First-principles data

Crystal & Space group & System & Functional & ΔEf [eV atom⁻¹] & lab value \\
\hline
Cu3NiO6 & R3 & - & hybrid DFT (HSE06) & -0.42 & - \\
SnTiBaO5 & R3m & spin-paired calculation & DFT (r2SCAN) & -2.75 & - \\
NbCrYO6 & Pna2_1 & - & r2SCAN+U & -3.01 & - \\
MnTi3O & Pm-3m & - & DFT (r2SCAN) & -1.21 & - \\
CrGeMoO6 & P-42_1m & - & r2SCAN+U & -2.06 & - \\
BaSO4 & I-4 & - & DFT (r2SCAN) & -2.37 & BaSO4 (Pnma): formation enthalpy = -1473.2 kJ/mol (298 K) \\
Fe3Ti5C & P4/mmm & - & DFT (r2SCAN) & -0.36 & - \\
MoBiSbSe5 & P2_1/c & - & r2SCAN+rVV10 & -0.46 & - \\